Formula	Symmetry	Case	Theory	Remark	Energy of substitution [eV]
tetragonal ZrTiN₂ (zirconium titanium nitride)	P4mm	P substituting for N (site 3 of 6), 1 in 24	HSE06	doubtful: it includes the strain energy of another functional's geometry	4.33
rhombohedral In₇Te₁₀ (indium telluride)	R32	Mo substituting for In (site 1 of 3), 1 in 14	PET-OMat-S+D3(BJ) (machine-learned potential)	-	2.94
orthorhombic Y-Au-Zn-Ga compound Y₂Au₄ZnGa₃	C222	Pd substituting for Au (site 2 of 3), 1 in 12	PET-OMat-S (machine-learned potential)	-	-0.50
NiCuSn2	P-3m1	In substituting for Sn, 1 in 18	HSE06	-	0.14
trigonal TiSi₂ (titanium silicide)	P3₂12	Ag substituting for Si, 1 in 18	PBEsol	-	2.56
TlIn4I5	C2/m	Hg substituting for In (site 2 of 2), 1 in 12	PBEsol	-	0.86
tetragonal Mo-Cr compound Mo₄Cr₃	I4/mmm	W substituting for Cr (8-fold site), 1 in 15	HSE06	-	-0.88
chalcopyrite AgAlSe₂	-	Sc substituting for Al, 1 in 10	SevenNet-l3i5 (machine-learned potential)	-	-1.31
orthorhombic Mg-Ag-In compound Mg₈Ag₂In	Imm2	Cd substituting for In, 1 in 4	HSE06	-	0.06
tetragonal ZrTiNi₂Ge₄ (zirconium titanium nickel germanide)	P4mm	As substituting for Ge (site 1 of 3), 1 in 16	BEEF-vdW	doubtful: it includes the strain energy of another functional's geometry	-0.26
HfNb3V2N6	P3m1	Zr substituting for Hf, 1 in 4	HSE06	-	-0.10
monoclinic Cd₇HgS₇Se	Cm	Al substituting for Cd (site 4 of 5), 1 in 14	r²SCAN-L	doubtful: it includes the strain energy of another functional's geometry	-0.20
trigonal Ti-V-Mo compound TiV₈Mo₃	P3m1	Ta substituting for vanadium (site 1 of 4), 1 in 24	PBEsol	-	0.56
orthorhombic ZnP₂O₄H₄	Pmma	Cl substituting for O (2-fold site), 1 in 16	r²SCAN+rVV10	-	4.43
Ba2ZnSi3	Fmmm	Mg substituting for Zn, 1 in 4	r²SCAN-L	doubtful: it includes the strain energy of another functional's geometry	0.52
monoclinic Zr₄VCN₄	Cm	Ti substituting for Zr (site 4 of 4), 1 in 12	PBEsol	-	0.31